Calculations on the reaction Si-O + H2O → Si-OH + H-O of one molecule with one Si-O bond in carbon-doped oxide (SiCOH) with one CH3 per Si (amorphous Si22C22O33H66 model) (at one 1.65 Å bond picked for a low transition state and for a low product, with the attacked Si bonded to 3 O and 1 C, and the leaving O to 2 Si at an angle of 128° to the bond) with rev-vdW-DF2 on r2SCAN+rVV10 geometries (remark: barely checked against measurements; the glass is a bond-switching model; probably about 0.2 eV too low, to judge by coupled cluster on molecules) yield an ETS (vs. free gas + empty glass) of 0.97 eV and an Ea (from the molecule's lowest state next to the bond) of 1.34 eV.
With r2SCAN+rVV10, we obtain for the reaction Si-H + NH3 → Si-NH2 + H2 of one molecule with one Si-H bond in amorphous SiN:H containing 20 at.% hydrogen (modeled as Si44N62H26) (at one 1.48 Å bond picked for a low transition state, with the attacked Si bonded to H at 1.48, N at 1.78, N at 1.81 and N at 1.82 Å, and the leaving H to 1 Si) (remark: barely checked against measurements; the glass is a bond-switching model; probably about 0.2 eV too low, to judge by coupled cluster on molecules) an ETS (vs. free gas + empty glass) of 0.77 eV and an Ea (from the molecule's lowest state next to the bond) of 1.43 eV.
With r2SCAN+rVV10, we obtain for the reaction O-H* + MoCl5 → O-MoCl4* + HCl at a full inhibitor layer of bis(dimethylamino)dimethylsilane (bound by SiMe2(NMe2)2 + 2 H* → SiC4H13N* + C2H7N; 2.0 per nm²), less one molecule per cell, on a-WO3 surface (4.1 OH nm⁻²) representing the native oxide of tungsten (1.46 nm² cell) (remark: not checked against measurements; a structure isn't fully relaxed; from a constrained structure, not a true saddle; one patch of a glass that a learned potential made) an apparent barrier (transition state vs. separated reactants) of -1.42 eV, an Ea from the adsorbed state of 0.45 eV and a change in transition-state energy due to the inhibitor (inhibited − uninhibited, most favorable site on each) of -1.21 eV.
With r2SCAN+rVV10, we obtain for the reaction N-H* + Ti(NMe2)4 → N-Ti(NMe2)3* + HNMe2 (Ti(NMe2)4 = tetrakis(dimethylamido)titanium) at a full inhibitor layer of acetic acid (bound by AcOH + NH2* → C2H3O2* + NH3; 4.3 per nm²) on a-Si3N4 with 4.3 NH2/nm² and 4.3 NH/nm² (1.16 nm² cell) (remark: not checked against measurements; its edge-sharing tetrahedra may be unusually reactive; one patch of a glass that a learned potential made; the slab has a lower form) an apparent barrier (transition state vs. separated reactants) of 0.58 eV, an Ea from the adsorbed state of 1.45 eV, a change in transition-state energy due to the inhibitor (inhibited − uninhibited, most favorable site on each) of 0.98 eV, a ΔE_rxn (separated reactants → adsorbed products) of 0.44 eV and a reaction energy from the separated reactants to the separated products of 0.30 eV.
With rev-vdW-DF2//r2SCAN+rVV10, we obtain for the reaction [C6H5N]H* + SiH3(NiPr2) → [C6H5N]SiH3* + HNiPr2 (SiH3(NiPr2) = (diisopropylamino)silane) at a full inhibitor layer of aniline (bound by aniline → C6H6N* + ½ H2; 2.6 per nm²) on bare Mo(110) (1.54 nm² cell) (remark: not checked against measurements; an unconfirmed saddle) an apparent barrier (transition state vs. separated reactants) of 1.15 eV and an Ea from the adsorbed state of 1.68 eV.
Calculations on the reaction Si-O + HBr → Si-Br + H-O of one molecule with one Si-O bond in amorphous Si2N2O (at one 1.62 Å bond picked for a low transition state, with the attacked Si bonded to 2 O and 2 N, and the leaving O to 2 Si at an angle of 120° to the bond) with rev-vdW-DF2 on r2SCAN+rVV10 geometries (remark: barely checked against measurements; a learned potential made the glass; probably about 0.2 eV too low, to judge by coupled cluster on molecules; the attacked bond doesn't fully break; a higher saddle may lie on the way) yield an ETS (vs. free gas + empty glass) of 0.92 eV and an Ea (from the molecule's lowest state next to the bond) of 0.44 eV.
Calculations on the reaction Si-H + H2 → Si-H + H2 of one molecule with one Si-H bond in hydrogenated amorphous silicon carbide (a-SiC:H, 42 at.% H, Si40C44H60 cell) (at one 1.5 Å bond picked for a low product, with the attacked Si bonded to 1 H and 3 C, and the leaving H to 1 Si) with PBE0-D3(BJ) on r2SCAN+rVV10 geometries (remark: barely checked against measurements; the glass is a bond-switching model; other bonds change too; probably about 0.2 eV too low, to judge by coupled cluster on molecules) yield an ETS (vs. free gas + empty glass) of 2.62 eV and an Ea (from the molecule's lowest state next to the bond) of 2.73 eV.
Calculations on the reaction HfCp(NMe2)3 → C11H22HfN3* + H* (by C-H scission; HfCp(NMe2)3 = (cyclopentadienyl)tris(dimethylamido)hafnium) at a full inhibitor layer of C6H6 (bound by C6H6 → C6H5* + ½ H2; 2.7 per nm²), less one molecule per cell, on clean W(110) surface (1.48 nm² cell) with optB88-vdW//r2SCAN+rVV10 (remark: not checked against measurements) yield an apparent barrier (transition state vs. separated reactants) of -0.62 eV, an Ea from the adsorbed state of 1.09 eV, a change in transition-state energy due to the inhibitor (inhibited − uninhibited, most favorable site on each) of 1.90 eV and a ΔE_rxn (separated reactants → adsorbed products) of -1.70 eV.
Calculations on the reaction MoCl5 → MoCl4* + Cl* at a full inhibitor layer of (dimethylamino)trimethylsilane (bound by SiMe3(NMe2) → SiC5H14N* + ½ H2; 1.9 per nm²), less one molecule per cell, on clean Ru(0001) surface (1.57 nm² cell) with r2SCAN+rVV10 (remark: not checked against measurements) yield an apparent barrier (transition state vs. separated reactants) of -5.50 eV, an Ea from the adsorbed state of 0.65 eV and a change in transition-state energy due to the inhibitor (inhibited − uninhibited, most favorable site on each) of 0.32 eV.
Calculations on the reaction [C6H14Si]H* + RuO4 → [C6H14Si]ORuO2(OH)* at a full inhibitor layer of butyl(dimethylamino)dimethylsilane (bound by SiMe2(nBu)(NMe2) + H* → SiC6H15* + C2H7N; 0.7 per nm²) on methylated a-SiO2 (SiOCH model) with 2.8 Si-CH3 and 1.4 OH per nm² (1.45 nm² cell) with r2SCAN+rVV10 (remark: not checked against measurements; one patch of a glass that a learned potential made; the slab may have a lower form) yield an apparent barrier (transition state vs. separated reactants) of 0.60 eV, an Ea from the adsorbed state of 1.12 eV and a ΔE_rxn (separated reactants → adsorbed products) of -1.30 eV.
Calculations on the reaction O-[C4H12NSi]* + Hf(MeCp)2Me(OMe) → O-Hf(MeCp)2(OMe)* + [C4H12NSi]Me (Hf(MeCp)2Me(OMe) = methoxo(methyl)bis(methylcyclopentadienyl)hafnium) at a full inhibitor layer of bis(dimethylamino)dimethylsilane (bound by SiMe2(NMe2)2 + H* → SiC4H12N* + C2H7N; 1.7 per nm²), less one molecule per cell, on amorphous HfO2 surface bearing 6.7 OH groups per nm² (1.19 nm² cell) with HSE06-D3(BJ)//r2SCAN+rVV10 (remark: not checked against measurements; an unconfirmed saddle; one patch of a glass that a learned potential made; other bonds change too) yield an apparent barrier (transition state vs. separated reactants) of 1.58 eV and an Ea from the adsorbed state of 3.24 eV.
With HSE06-D3(BJ)//r2SCAN+rVV10, we obtain for the reaction O-H* + MoO2Cl2 → O-MoO2Cl* + HCl at a full inhibitor layer of ethanol (bound by EtOH + OH* → C2H5O* + H2O; 4.7 per nm²), less one molecule per cell, on amorphous Ta2O5 with 4.7 OH per nm² (1.27 nm² cell) (remark: not checked against measurements; from a constrained structure, not a true saddle; one patch of a glass that a learned potential made; the products lie above the transition state; the slab has a lower form) an apparent barrier (transition state vs. separated reactants) of -0.47 eV and a change in transition-state energy due to the inhibitor (inhibited − uninhibited, most favorable site on each) of 0.91 eV.
With r2SCAN+rVV10, we obtain for the reaction [C4H9O3P]H* + MoO2Cl2 → [C4H9O3P]MoO2Cl* + HCl at a full inhibitor layer of butylphosphonic acid (bound by BuPO3H2 + OH* → PC4H10O3* + H2O; 3.4 per nm²) on amorphous TiO2 surface bearing 4.1 OH groups per nm² (1.46 nm² cell) (remark: not checked against measurements; from a constrained structure, not a true saddle; one patch of a glass that a learned potential made; the products lie above the transition state) an apparent barrier (transition state vs. separated reactants) of -0.30 eV.
With rev-vdW-DF2//r2SCAN+rVV10, we obtain for the reaction [C4H7O2]* + MoCl5 → Cl* + [C4H7O2]MoCl4* at a full inhibitor layer of butanoic acid (bound by nPrCOOH + OH* → C4H7O2* + H2O; 4.5 per nm²) on amorphous Al2O3 with 7.2 OH per nm² (1.11 nm² cell) (remark: not checked against measurements; from a constrained structure, not a true saddle; one patch of a glass that a learned potential made; the constraint may raise the top; the slab has a lower form) an apparent barrier (transition state vs. separated reactants) of 0.37 eV and an Ea from the adsorbed state of 0.89 eV.
Calculations on the reaction Si-N + NH3 → Si-NH2 + H-N of one molecule with one Si-N bond in Si46N32C26H28 model of a-SiCN:H at 21 at% H (mean over 3 typical bonds) with PBE0-D3(BJ) on r2SCAN+rVV10 geometries (remark: barely checked against measurements; the glass is a bond-switching model; this glass's gap and easiest reactions may be those of defects; probably about 0.2 eV too low, to judge by coupled cluster on molecules; many such bonds gave no path; at some sites the attacked bond doesn't fully break; at some sites the search may have missed a lower form; at some sites a higher saddle may lie on the way) yield an ETS (vs. free gas + empty glass) of 2.39 eV.
Calculations on the reaction Hf(NMe2)4 → C8H23HfN4* + H* (by C-H scission; Hf(NMe2)4 = tetrakis(dimethylamido)hafnium) at a full inhibitor layer of acetylacetone (enol) (bound by Hacac → C5H7O2* + ½ H2; 2.4 per nm²), less one molecule per cell, on clean Pt(111) surface (1.67 nm² cell) with r2SCAN+rVV10 (remark: not checked against measurements) yield an apparent barrier (transition state vs. separated reactants) of -0.91 eV, an Ea from the adsorbed state of 0.43 eV, a change in transition-state energy due to the inhibitor (inhibited − uninhibited, most favorable site on each) of 2.62 eV and a ΔE_rxn (separated reactants → adsorbed products) of -1.64 eV.
With rev-vdW-DF2 on r2SCAN+rVV10 geometries, we obtain for the reaction Si-H + HF → Si-F + H2 of one molecule with one Si-H bond in amorphous silicon nitride with excess silicon and 13 at.% incorporated H (SiN:H, simulated as Si52N56H16) (at one 1.49 Å bond picked for a low product, with the attacked Si bonded to 1 H and 3 N, and the leaving H to 1 Si) (remark: barely checked against measurements; the glass is a bond-switching model; probably about 0.2 eV too low, to judge by coupled cluster on molecules) an ETS (vs. free gas + empty glass) of 1.03 eV and an Ea (from the molecule's lowest state next to the bond) of 1.14 eV.
Calculations on the etch step *Ga + *AsH2 + HCl(g) → *Ga-Cl + AsH3(g) (HCl turning AsH2 into AsH3; once the site has reacted with 1 HCl) on GaAs(110), with one OH on each top Ga and one H on each top As (1.35 nm² cell) with r2SCAN+rVV10 (remark: not checked against measurements; a barrierless path may exist; a higher saddle may lie on the way; a lower path may exist; a surface atom is also pulled from its site; the saddle covers only a later part of the step; the surface is metastable, as it has a lower form) yield an energy of the transition state relative to the isolated reactants of 0.14 eV.
With r2SCAN on r2SCAN+rVV10 geometries, we obtain for the reaction B-O + H2O → B-OH + H-O of one molecule with one B-O bond in Si30B8O72 glass (a borosilicate with cation ratio B:Si = 4:15) (lowest found in a search over such bonds) (remark: barely checked against measurements; the glass is a bond-switching model; probably about 0.2 eV too low, to judge by coupled cluster on molecules) an ETS (vs. free gas + empty glass) of 0.44 eV.
With PBE0-D3(BJ) on r2SCAN+rVV10 geometries, we obtain for the reaction Si-O + NH3 → Si-NH2 + H-O of one molecule with one Si-O bond in methyl-terminated OSG (SiCOH) with Me/Si ≈ 0.33 (Si30C10O55H30 cell) (at one 1.61 Å bond picked as typical, with the attacked Si bonded to 4 O, and the leaving O to 2 Si at an angle of 132° to the bond) (remark: barely checked against measurements; the glass is a bond-switching model; probably about 0.2 eV too low, to judge by coupled cluster on molecules) an ETS (vs. free gas + empty glass) of 1.66 eV and an Ea (from the molecule's lowest state next to the bond) of 1.98 eV.
With r2SCAN+rVV10, we obtain for the reaction [C4H9O3P]H* + MoCl5 → [C4H9O3P]MoCl4* + HCl at a full inhibitor layer of butylphosphonic acid (bound by BuPO3H2 + OH* → PC4H10O3* + H2O; 5.6 per nm²) on Cu2O(100) with 5.6 bridging OH per nm² (a model of copper's native oxide) (1.43 nm² cell) (remark: not checked against measurements; from a constrained structure, not a true saddle) an apparent barrier (transition state vs. separated reactants) of 3.93 eV.
Calculations on the reaction SiH2(g) + Cl* → SiH2Cl* (insertion in a surface bond) at a surface Si atom on Si(111) surface with Cl termination (1.15 nm² cell) with r2SCAN+rVV10 (remark: not checked against measurements; a structure isn't fully relaxed; other bonds change too; the saddle covers only part of the step; the saddle may be that of another motion) yield an apparent activation energy (TS relative to the separated reactants) of -0.18 eV.
With rev-vdW-DF2 on r2SCAN+rVV10 geometries, we obtain for the reaction Si-Si + HF → Si-F + H-Si of one molecule with one Si-Si bond in amorphous SiOₓ with x = 1.5 (modelled as Si44O66) (at one 2.33 Å bond picked as typical, with the attacked Si bonded to 1 O and 3 Si, and the leaving Si to 3 O and 1 Si at angles of 105°, 110° and 115° to the bond) (remark: barely checked against measurements; the glass is a bond-switching model; other bonds change too; probably about 0.2 eV too low, to judge by coupled cluster on molecules) an ETS (vs. free gas + empty glass) of 1.19 eV and an Ea (from the molecule's lowest state next to the bond) of 1.12 eV.
Calculations on the reaction PH3(g) → PH2* + H* (dissociative adsorption; PH2 goes to the Ga atom and H to the Ge atom) at the two atoms of one dimer (bare Ge and bare Ga) on unpassivated, adsorbate-free Ge(001) surface, 2×1 (2.56 nm² cell) with rev-vdW-DF2//r2SCAN+rVV10 (remark: r2SCAN+rVV10 missed its lab check on barriers) yield an apparent activation energy (TS relative to the separated reactants) of 0.32 eV and an energy barrier of the reverse step of 1.14 eV.